r²SCAN gives Ba3Cu2Zn (P4/mmm, no. 123) an average Bader charge of Ba of 1.06 e, an average Bader charge of Cu of -1.08 e and an average Bader charge of Zn of -1.02 e.
r²SCAN gives Ti2FePdCu2Al2 (P-4m2, no. 115) an average Bader charge of Ti of 1.35 e, an average Bader charge of Fe of -1.41 e, an average Bader charge of Pd of -1.86 e, an average Bader charge of Cu of -1.02 e and an average Bader charge of Al of 1.30 e.
r²SCAN predicts that LaMgB3O7 (Cmme) has an average Bader charge of La of 2.26 e, an average Bader charge of Mg of 1.76 e, an average Bader charge of B of 2.43 e and an average Bader charge of O of -1.61 e.
r2SCAN+U predicts that MgFeTiO4 (P41) has an average Bader charge of Mg of 1.76 e, an average Bader charge of Fe of 1.48 e, an average Bader charge of Ti of 2.28 e and an average Bader charge of O of -1.38 e.
r²SCAN gives Sc2Rh4Pd2B (I4/mmm, no. 139) an average Bader charge of Sc of 1.65 e, an average Bader charge of Rh of -0.59 e, an average Bader charge of Pd of -0.56 e and an average Bader charge of B of 0.20 e.
r²SCAN predicts that Au2ZnIn (P2_1/m, no. 11) has an average Bader charge of Au of -0.65 e, an average Bader charge of Zn of 0.53 e and an average Bader charge of In of 0.77 e.
r2SCAN+rVV10 gives La5Al4Br4 (I4/mcm) an average Bader charge of La of 1.33 e, an average Bader charge of Al of -0.84 e and an average Bader charge of Br of -0.82 e.
r2SCAN+rVV10 predicts that Na3USe4 (Cmmm, no. 65) has an average Bader charge of Na of 0.86 e, an average Bader charge of U of 2.02 e and an average Bader charge of Se of -1.15 e.
r²SCAN gives Y8PtGa2 (C2/m) an average Bader charge of Y of 1.01 e, an average Bader charge of Pt of -3.15 e and an average Bader charge of Ga of -2.46 e.
r²SCAN gives Zr3N (Cmme, no. 67) an average Bader charge of Zr of 0.70 e and an average Bader charge of N of -2.00 e.
r2SCAN+U+rVV10 predicts that KBiVCl6 (P-31c, no. 163) has an average Bader charge of K of 0.87 e, an average Bader charge of Bi of 1.77 e, an average Bader charge of V of 1.45 e and an average Bader charge of Cl of -0.68 e.
r2SCAN+rVV10 predicts that (NH4)2Si(NH3)S3·2NH3 (P-1, no. 2) has an average Bader charge of Si of 2.82 e, an average Bader charge of N of -1.24 e, an average Bader charge of H of 0.45 e and an average Bader charge of S of -1.40 e.
r²SCAN gives Ca2Al2Ge3 (C2/m, no. 12) an average Bader charge of Ca of 1.40 e, an average Bader charge of Al of 1.65 e and an average Bader charge of Ge of -2.03 e.
r2SCAN+rVV10 predicts that CsPa2Br8 (P-1, no. 2) has an average Bader charge of Cs of 0.88 e, an average Bader charge of Pa of 2.12 e and an average Bader charge of Br of -0.64 e.
r²SCAN predicts that Ti2RuCu (P4/mmm, no. 123) has an average Bader charge of Ti of 1.36 e, an average Bader charge of Ru of -1.57 e and an average Bader charge of Cu of -1.16 e.
r²SCAN predicts that LaIn2 (Fd-3m) has an average Bader charge of La of 1.19 e and an average Bader charge of In of -0.59 e.
r²SCAN predicts that Ni2AuGe4 (R-3m, no. 166) has an average Bader charge of Ni of -0.27 e, an average Bader charge of Au of -0.50 e and an average Bader charge of Ge of 0.26 e.
r2SCAN+U+rVV10 gives Ag3Mn2Br8 (C2/m, no. 12) an average Bader charge of Ag of 0.57 e, an average Bader charge of Mn of 1.30 e and an average Bader charge of Br of -0.54 e.
r²SCAN gives Ba3Rh4Sn16 (I4/mmm) an average Bader charge of Ba of 1.31 e, an average Bader charge of Rh of -0.99 e and an average Bader charge of Sn of 0.00 e.
r²SCAN gives Cs2GeP4O13 (P-1, no. 2) an average Bader charge of Cs of 0.92 e, an average Bader charge of Ge of 2.69 e, an average Bader charge of P of 3.87 e and an average Bader charge of O of -1.54 e.
r²SCAN predicts that IrCu5Ga2 (Pbam, no. 55) has an average Bader charge of Ir of -0.94 e, an average Bader charge of Cu of 0.01 e and an average Bader charge of Ga of 0.44 e.
r2SCAN+rVV10 gives C16H10Br2F4N6O2 (P-1) an average Bader charge of C of 0.64 e, an average Bader charge of H of 0.27 e, an average Bader charge of O of -1.25 e, an average Bader charge of N of -1.30 e, an average Bader charge of Br of 0.06 e and an average Bader charge of F of -0.68 e.
r²SCAN predicts that RhIr2Ga8 (C2/m) has an average Bader charge of Rh of -0.77 e, an average Bader charge of Ir of -1.26 e and an average Bader charge of Ga of 0.41 e.
r2SCAN+U gives CaTi2O4-type Fe3O4 an average Bader charge of Fe of 1.76 e and an average Bader charge of O of -1.32 e.
r2SCAN+rVV10 gives Na2LiTlBr4 (Cmcm) an average Bader charge of Na of 0.87 e, an average Bader charge of Li of 0.89 e, an average Bader charge of Tl of 0.70 e and an average Bader charge of Br of -0.84 e.
r2SCAN+rVV10 gives MnTi2Te6 (P-3m1, no. 164) an average Bader charge of Mn of 0.85 e, an average Bader charge of Ti of 1.48 e and an average Bader charge of Te of -0.64 e.
r²SCAN predicts that Sr3Sc2MoO9 (C2/m) has an average Bader charge of Sr of 1.63 e, an average Bader charge of Sc of 2.07 e, an average Bader charge of Mo of 2.88 e and an average Bader charge of O of -1.32 e.
r²SCAN predicts that GdY3Ag4 (P4/mmm) has an average Bader charge of Gd of 1.39 e, an average Bader charge of Y of 1.59 e and an average Bader charge of Ag of -1.54 e.
r²SCAN gives Sc4CoPt (C2/c) an average Bader charge of Sc of 1.34 e, an average Bader charge of Co of -2.32 e and an average Bader charge of Pt of -3.04 e.
r²SCAN predicts that BaRuV2O8 (C2/m, no. 12) has an average Bader charge of Ba of 1.70 e, an average Bader charge of Ru of 2.05 e, an average Bader charge of V of 2.24 e and an average Bader charge of O of -1.03 e.
r²SCAN gives Co5RuAl6 (Cmmm, no. 65) an average Bader charge of Co of -1.84 e, an average Bader charge of Ru of -2.99 e and an average Bader charge of Al of 2.03 e.
r²SCAN predicts that TiRuIrGa (F-43m) has an average Bader charge of Ti of 1.55 e, an average Bader charge of Ru of -0.68 e, an average Bader charge of Ir of -1.41 e and an average Bader charge of Ga of 0.55 e.